Computed values

When the reaction MoO2I2(g) + 3 BH3(g) → Mo(s) + BHI2(g) + 2 BH2OH(g) + H2(g) is calculated with optB88-vdW//rev-vdW-DF2 (remark: this method missed its lab check, putting depositions too far uphill), the ZPE-uncorrected reaction energy (electronic energies only) is -3.25 eV, the Δ_rG at 200 °C, p_i = 1 bar for every gas is -2.97 eV, the Δ_rG at 300 °C, p_i = 1 bar for every gas is -2.96 eV and the Δ_rG at 400 °C, p_i = 1 bar for every gas is -2.94 eV. We ran HSE06 on r2SCAN geometries on an O atom (bonded to 1 In and 3 Zn; 3.32 Å from the defect) at an O vacancy (charge 0; the missing O was bonded to 1 In, 1 Ga and 2 Zn; nearest metals Ga at 1.5 Å, In at 1.9 Å, Zn at 2.2 Å, Zn at 2.5 Å and In at 3.5 Å) in amorphous InGaZnO4 quenched at 270 K/ps (remark: such values missed their lab check; a learned potential made the glass) and found that its C_Q(¹⁷O) is 2.88 MHz. When tetragonal (P42/nmc) HfO2 (clamped to the polar phase's (101) plane at +2% biaxial strain, in its own lowest orientation) is calculated with LDA (remark: the same calculation in r2SCAN+rVV10 missed its lab check; the tetragonal cell is distorted, and is tetragonal only on average), the energy above the polar Pca2_1 film is 49.9 meV per formula unit. We ran BEEF-vdW on rescaled rev-vdW-DF2 geometries on Mg substituting for one Ru atom in the first layer of the Ru(10-10) surface (remark: the same calculation in rev-vdW-DF2 missed its lab check on pure metals) and found that its Mg-for-Ru substitution energy vs. solid magnesium and ruthenium is -1.05 eV and its seg. energy (ref. like site at depth 4.6 Å, negative favors this site) is -1.62 eV. When the reaction Ge-O + H2 → Ge-H + H-O of one molecule with one Ge-O bond in GeO2 (amorphous) (at one 1.76 Å bond picked as typical, with the attacked Ge bonded to 4 O, and the leaving O to 2 Ge at an angle of 126° to the bond) is calculated with r2SCAN+rVV10 (remark: this method missed its lab check on reaction energies; a learned potential made the glass; reducing the cations instead may be far more favourable), the E(product) − E(empty glass) − E(free molecule) is 0.48 eV. We ran r2SCAN on a free-standing 0.8 nm thick (100) film of copper dialuminide (CuAl2) [I4/mcm] (8 atomic layers, both faces Al-terminated and cut 1.09 Å above the next Al layer, with 3.5 F atoms/nm² adsorbed in an ordered layer on the top face, 300 K, current along [001]) (remark: not checked against measurements) and found that its Sharvin conductance per unit width with E_F shifted by -0.2 eV is 7.59 G₀/nm, its Sharvin conductance per unit width with E_F shifted by -0.1 eV is 7.78 G₀/nm, its Sharvin conductance per unit width with E_F shifted by +0.1 eV is 6.85 G₀/nm and its Sharvin conductance per unit width with E_F shifted by +0.2 eV is 7.10 G₀/nm. When Al3Ir [P6_3/mmc] is calculated with TASK (remark: not checked against measurements; the lattice has imaginary phonons at 295 K in one or more functionals), the total Fermi surface area, summed over both spins is 9.03 Å⁻², the ⟨v_F⟩ is 7.08 ×10⁵ m/s and the N(E_F) is 0.151 states/(eV atom). When an O atom (bonded to 2 Al and Ni of the surface; one of 2 alike) of reacted O2 (split into 2 × O (on Al and Ni)) on bare NiAl(110) (coverage 1.08 per nm²) is calculated with r2SCAN on r2SCAN+rVV10 geometries (remark: other products may be lower), the net Bader charge of the oxygen atom in the ground state is -1.51 e, the Bader charge of O with the core hole (hole charge included) is -0.95 e and the increase in the adsorbate's Bader electron population with the core hole (an overestimate of the charge transfer) is 0.44.